Compound & Case & Method & Remark & log10 of the Eyring rate constant per bond (s⁻¹) at 80 °C and 1 M etchant & log10 of the Eyring rate constant per bond (s⁻¹) at 160 °C and 1 M etchant \\
\hline
aqueous-phase Si–N bond breaking by H$_{3}$PO$_{4}$ in silicon nitride modeled by the Si(OH)$_{2}$F-NHSiH$_{3}$ cluster & associative pathway, 3 additional explicit waters, etchant concentration 1 mol/L & ωB97M-V/C-PCM//B3LYP-D4 & this method missed its lab check; the change with temperature is unreliable; ωB97M-V's Si-N barriers are far below those from measured etch rates & 5.9 & 5.0 \\